Simulation summary

When an O atom (neighbours Ga at 1.96 Å (which has 5 O), Zn at 2.09 Å (6 O), In at 2.19 Å (6 O), In at 2.23 Å (6 O)) in a-InGaZnO4 obtained at a quenching rate of 270 K ps⁻¹ (no defects, quench #7, broadening = 1 eV, energy calibrated to expt. ZnO peak) is calculated with r²SCAN with half a core hole (remark: not checked against measurements; a learned potential made the glass), the O K-edge absorption cross section at the 1st of 3 peaks is 1.01 Mb, the O K-edge XAS peak cross-section (peak 2 of 3) is 1.12 Mb and the σ_abs at the 3rd of 3 O K-edge peaks is 0.99 Mb.